According to r²SCAN+rVV10, PdNiAuIn2(11-20) surface (space group #156) (film thickness 4.3 Å) has a calculated energy gap of 0.0 eV.